Computed values

formula  system  functional  remark  Ca magnetic moment (Hirshfeld) [μB]  net spin moment [μB]
single Ca atom on Se-deficient freestanding monolayer 1T-HfSe$_{2}$, with a closest pair of Se atoms removed from the top and bottom surfaces  where the adatom comes to rest  r2SCAN+rVV10  the spin state depends on the k-mesh  0.03  2